First-principles data

When Rh_Co (site 3 of 3) in Al4PtCo3 in P4/mmm, #123 (1/12 substitution) is calculated with SOGGA, the average DOS within approximately ±0.4 eV of the Fermi level is 0.470 states/eV per atom.
We ran DFT-PBEsol on Au substituting for Ni in SrPtNiGa2 in Cmme (1 in 6) and found that its average DOS within approximately ±0.4 eV of the Fermi level is 0.525 states/eV per atom.
We ran WC on AuPt3Sr2Ge4 in P-4m2, #115 and found that its average DOS within approximately ±0.4 eV of the Fermi level is 0.444 states/eV per atom.
When Cd substituting for Zn in YCuZn in P31m (1 in 9) is calculated with vdW-DF, the average DOS within approximately ±0.4 eV of the Fermi level is 0.715 states/eV per atom.
When Hf_Y in cubic Laves phase Co2Y (1/8 substitution) is calculated with MS2, the average DOS within approximately ±0.4 eV of the Fermi level is 0.744 states/eV per atom, the spin polarization P close to the Fermi level is -3.18 %, the cell spin magnetic moment is 12.52 μ_B and the highest spin moment of any atom is 1.021 μ_B.
We ran DFT-HSE06 on Sn_W in Al5W in P6322, #182 (1/8 substitution) and found that its average DOS within approximately ±0.4 eV of the Fermi level is 0.256 states/eV per atom.
We ran DFT-HSE06 on Zr_Ca in In4Ni2MgCa in Amm2, #38 (1/4 substitution) and found that its average DOS within approximately ±0.4 eV of the Fermi level is 0.335 states/eV per atom.
We ran vdW-DF on Ta_Sn× in Sn2TaS4Se2 in C2/m, #12 (27-atom supercell) and found that its average DOS within approximately ±0.4 eV of the Fermi level is 0.314 states/eV per atom.